DFT results

r²SCAN+rVV10 gives monoclinic Ag$_2$CdSiTeSe$_3$ in #8 a ΔE$_f$ of -0.3 eV/atom. r²SCAN+rVV10 gives rhombohedral CsBiF$_6$ in #148 a calculated energy band gap of 3.9 eV. r2SCAN meta-GGA predicts that the neutral Ni vacancy in L12 Ni$_3$Pt in #221 has a vacancy-induced change in total magnetic moment of -0.62 μ_B. Measurements on GaP (F-43m) find a smallest direct gap of 2.78 eV (zincblende, 300 K, at zone centre), a band gap of 2.3 eV (zinc-blende, indirect) and a density of 4130 kg/m³, or 4.13 g/cm³ (cubic -43m). HSE06+D3 predicts that zinc-blende GaP in F-43m has a calculated minimum direct band gap of 3.03 eV, a calculated E$_g$ (with SOC) of 2.18 eV, a calculated density of 4.23 g cm⁻³ and an energy above the convex hull of competing phases of -406 meV per atom.